CsPt(SO$_{4}$)$_{2}$ in #2 by r²SCAN → magnitude of the S quadrupole coupling constant 8.51 MHz, maximum sulfur nuclear quadrupole resonance (NQR) frequency 4.82 MHz
Sr2Cu2TeO6Br2 in P21/c by r²SCAN+U → magnitude of the Cu quadrupole coupling constant 78.8 MHz, maximum copper nuclear quadrupole resonance (NQR) frequency 39.5 MHz, electric field gradient V$_{zz}$ at Te 7.26 ×10²¹ V/m², asymmetry parameter of the electric field gradient at Te 0.61, electric field gradient V$_{zz}$ at Br 4.83 ×10²¹ V/m², asymmetry parameter of the electric field gradient at Br 0.64
Sc2PtZn in P4/mmm by r²SCAN → magnitude of the Zn quadrupole coupling constant 6.90 MHz, maximum zinc nuclear quadrupole resonance (NQR) frequency 2.07 MHz
PbYGaCl6 in P42nm by r²SCAN+rVV10 → magnitude of the Ga quadrupole coupling constant 2.24 MHz, maximum gallium nuclear quadrupole resonance (NQR) frequency 1.22 MHz
BaPd$_{2}$Au$_{3}$ in #191 by r²SCAN → magnitude of the Pd quadrupole coupling constant 123 MHz, maximum palladium nuclear quadrupole resonance (NQR) frequency 36.8 MHz
MnMg2LaH8 in No. 164 by r²SCAN → magnitude of the Mg quadrupole coupling constant 2.86 MHz, maximum magnesium nuclear quadrupole resonance (NQR) frequency 0.857 MHz, electric field gradient V$_{zz}$ at Mn 0.30 ×10²¹ V/m², asymmetry parameter of the electric field gradient at Mn 0.00, magnitude of the Mn quadrupole coupling constant 2.41 MHz, maximum manganese nuclear quadrupole resonance (NQR) frequency 0.722 MHz
ZnInAlS$_{4}$ in #82 by r²SCAN → magnitude of the In quadrupole coupling constant 62.2 MHz, maximum indium nuclear quadrupole resonance (NQR) frequency 10.4 MHz, electric field gradient V$_{zz}$ at Al -0.31 ×10²¹ V/m², asymmetry parameter of the electric field gradient at Al 0.00, magnitude of the Al quadrupole coupling constant 1.09 MHz, maximum aluminum nuclear quadrupole resonance (NQR) frequency 0.327 MHz
CsBiBr$_{4}$ in #14 by r²SCAN+rVV10 → magnitude of the Bi quadrupole coupling constant 324 MHz, maximum bismuth nuclear quadrupole resonance (NQR) frequency 54.0 MHz
Ba$_{2}$CaAg$_{3}$Bi$_{4}$ in #115 by r²SCAN+rVV10 → magnitude of the Ca quadrupole coupling constant 0.591 MHz, maximum calcium nuclear quadrupole resonance (NQR) frequency 0.127 MHz
SrAg$_{4}$Ge$_{2}$ in #65 by r²SCAN → magnitude of the Ge quadrupole coupling constant 37.1 MHz, maximum germanium nuclear quadrupole resonance (NQR) frequency 6.19 MHz
SrRhPdSn$_{2}$ in #129 by r²SCAN → magnitude of the Pd quadrupole coupling constant 57.0 MHz, maximum palladium nuclear quadrupole resonance (NQR) frequency 17.1 MHz
Hf$_{2}$Pt$_{9}$Bi in #123 by r²SCAN → magnitude of the Bi quadrupole coupling constant 206 MHz, maximum bismuth nuclear quadrupole resonance (NQR) frequency 34.4 MHz
ScNi4Ga2Al in R-3m by r²SCAN → magnitude of the Ga quadrupole coupling constant 6.37 MHz, maximum gallium nuclear quadrupole resonance (NQR) frequency 3.19 MHz, electric field gradient V$_{zz}$ at Al -0.40 ×10²¹ V/m², asymmetry parameter of the electric field gradient at Al 0.00, magnitude of the Al quadrupole coupling constant 1.41 MHz, maximum aluminum nuclear quadrupole resonance (NQR) frequency 0.423 MHz
NbVCP in #186 by r²SCAN → magnitude of the V quadrupole coupling constant 0.337 MHz, maximum vanadium nuclear quadrupole resonance (NQR) frequency 0.072 MHz, electric field gradient V$_{zz}$ at C 0.46 ×10²¹ V/m², asymmetry parameter of the electric field gradient at C 0.00, electric field gradient V$_{zz}$ at P -2.15 ×10²¹ V/m², asymmetry parameter of the electric field gradient at P 0.00
TlPbO(AsO$_{4}$) in #15 by r²SCAN → magnitude of the As quadrupole coupling constant 22.0 MHz, maximum arsenic nuclear quadrupole resonance (NQR) frequency 12.3 MHz
Rb$_{2}$(OH)Br in #11 by r²SCAN+rVV10 → magnitude of the H quadrupole coupling constant 0.316 MHz, maximum hydrogen nuclear quadrupole resonance (NQR) frequency 0.238 MHz, electric field gradient V$_{zz}$ at Br -1.75 ×10²¹ V/m², asymmetry parameter of the electric field gradient at Br 0.16, magnitude of the Br quadrupole coupling constant 13.0 MHz, maximum bromine nuclear quadrupole resonance (NQR) frequency 6.55 MHz
SrMgCu2 in Pmmn by r²SCAN → magnitude of the Mg quadrupole coupling constant 10.1 MHz, maximum magnesium nuclear quadrupole resonance (NQR) frequency 2.97 MHz, electric field gradient V$_{zz}$ at Cu 3.84 ×10²¹ V/m², asymmetry parameter of the electric field gradient at Cu 0.16, magnitude of the Cu quadrupole coupling constant 20.4 MHz, maximum copper nuclear quadrupole resonance (NQR) frequency 10.2 MHz
BaScAu$_{2}$Sb$_{2}$ in #164 by r²SCAN+rVV10 → magnitude of the Sc quadrupole coupling constant 6.71 MHz, maximum scandium nuclear quadrupole resonance (NQR) frequency 1.44 MHz, electric field gradient V$_{zz}$ at Sb -9.24 ×10²¹ V/m², asymmetry parameter of the electric field gradient at Sb 0.00, magnitude of the Sb quadrupole coupling constant 121 MHz, maximum antimony nuclear quadrupole resonance (NQR) frequency 36.4 MHz
LaHf2Co9 in R-3m by r²SCAN → magnitude of the Hf quadrupole coupling constant 612 MHz, maximum hafnium nuclear quadrupole resonance (NQR) frequency 131 MHz
Cu$_{3}$As$_{4}$O$_{6}$F$_{6}$ in #197 by r²SCAN+U → magnitude of the As quadrupole coupling constant 213 MHz, maximum arsenic nuclear quadrupole resonance (NQR) frequency 106 MHz, electric field gradient V$_{zz}$ at O 11.9 ×10²¹ V/m², asymmetry parameter of the electric field gradient at O 0.83, magnitude of the O quadrupole coupling constant 7.38 MHz, maximum oxygen nuclear quadrupole resonance (NQR) frequency 2.01 MHz
KLiUSe3 in Cmcm by r²SCAN+rVV10 → magnitude of the Li quadrupole coupling constant 0.042 MHz, maximum lithium nuclear quadrupole resonance (NQR) frequency 0.023 MHz
C$_{36}$H$_{34}$CoN$_{2}$O$_{6}$ in #2 by r²SCAN+rVV10 → magnitude of the Co quadrupole coupling constant 104 MHz, maximum cobalt nuclear quadrupole resonance (NQR) frequency 20.1 MHz
ZrTi2B6 in P6/mmm by r²SCAN → magnitude of the Ti quadrupole coupling constant 14.9 MHz, maximum titanium nuclear quadrupole resonance (NQR) frequency 3.19 MHz, electric field gradient V$_{zz}$ at B -0.37 ×10²¹ V/m², asymmetry parameter of the electric field gradient at B 0.43, magnitude of the B quadrupole coupling constant 0.367 MHz, maximum boron nuclear quadrupole resonance (NQR) frequency 0.189 MHz
Ag$_{2}$BiScSe$_{4}$ in #10 by r²SCAN → magnitude of the Sc quadrupole coupling constant 2.77 MHz, maximum scandium nuclear quadrupole resonance (NQR) frequency 0.588 MHz